[GLLB-SC] Sr₃PbSe₄ (No. 221): hole mass (harmonic mean over directions) = 0.180 m_e
[DFT-PBEsol] CaBe₂P₂ (No. 164), on the lattice of CaBe2As2: hole mass (harmonic mean over directions) = 0.278 m_e
[GLLB-SC] InGaN₂ (No. 156), +2.4% biaxial strain in the (0001) plane: hole mass (harmonic mean over directions) = 0.258 m_e
[BLYP] CuAu-ordered GaAlN₂ (No. 115): hole mass (harmonic mean over directions) = 0.566 m_e
[mBJ] BaMg₂Sb₂ (No. 164): hole mass (harmonic mean over directions) = 0.296 m_e
[DFT-PBE] YGaN₂ (No. 115), -3% biaxial strain in the (001) plane: hole mass (harmonic mean over directions) = 1.375 m_e, energy relative to the unstrained cell = 12.47 meV/atom, mean in-plane stress, positive in tension = -4.603 GPa
[DFT-PBEsol] GaBNP (No. 156), +1.5% biaxial strain in the (0001) plane: hole mass (harmonic mean over directions) = 0.386 m_e, shear modulus (Hill average) = 114.8 GPa, Young's modulus (Hill average) = 274.4 GPa, elastic constant C11 = 320.3 GPa, elastic constant C12 = 61.23 GPa
[DFT (r2SCAN)] cubic K₃Bi (No. 225), at 0.5 GPa (remark: doubtful): hole mass (harmonic mean over directions) = 0.401 m_e
[mBJ] NaNCO (No. 160), +1.5% biaxial strain in the (0001) plane, other dimensions held: hole mass (harmonic mean over directions) = 3.506 m_e
[DFT-PBE] B4 MgSe, -2% biaxial strain in the (0001) plane: hole mass (harmonic mean over directions) = 0.594 m_e, energy relative to the unstrained cell = 5.124 meV/atom, mean in-plane stress, positive in tension = -1.548 GPa
[DFT (r2SCAN)] InB₂N₂P (No. 156): hole mass (harmonic mean over directions) = 0.320 m_e
[WC] cubic ZnTe, at 1.5 GPa: hole mass (harmonic mean over directions) = 0.186 m_e [experiment: ZnTe (F-43m) at ambient pressure: hole mass 0.68 m_e]
[DFT-PBEsol] ScInN₂ (No. 115), +1% biaxial strain in the (001) plane: hole mass (harmonic mean over directions) = 1.156 m_e, shear modulus (Hill average) = 44.27 GPa, Young's modulus (Hill average) = 119.9 GPa, elastic constant C11 = 227.4 GPa, elastic constant C12 = 78.09 GPa
[DFT-PBE] Rb2HgO2 (I4/mmm): hole mass (harmonic mean over directions) = 2.174 m_e
[DFT-PBEsol] zincblende AlAs (No. 216), +1.6% biaxial strain in the (111) plane: hole mass (harmonic mean over directions) = 0.220 m_e, energy relative to the unstrained cell = 5.540 meV/atom, mean in-plane stress, positive in tension = 2.401 GPa
[WC] ZnO (F-43m), at 10 GPa: hole mass (harmonic mean over directions) = 0.381 m_e [experiment: ZnO (wurtzite, P63mc) at ambient pressure: hole mass 0.59 m_e]